First-principles data

* CsCl-type SmCd: r2SCAN meta-GGA density 8.00 g/cm³, E_compound − E_competing phases -36 meV/atom, total DOS at the Fermi energy 0.95 per eV per atom